Task: estimate the GGA-PBE result for orthorhombic K1 La1 O6 Ti2 in Amm2, #38.
Answer: calculated widest gap near the Fermi level 2.114 eV and calculated gap between filled and empty levels 2.114 eV

Q: What does GGA-PBE give for a neutral Al vacancy (next to 8 Al, 3 Nb and 1 Ti) in TiNbAl6 in C2/m (24-atom cell)?
A: The density of states within about 0.4 eV of the Fermi level is 0.504 states/eV per atom.

Task: estimate the rVV10 result for trigonal ordered Zr$_{0.5}$Hf$_{0.5}$Cl$_3$ in P$\bar{3}$1m, #162.
Answer: density of states within about 0.4 eV of the Fermi level 0.303 states/eV per atom

Q: What does MACE-MPA-0 (machine-learned potential) give for cubic Cd4 O3 S1 in Pm$\bar{3}$m, #221?
A: The bulk modulus is 115 GPa.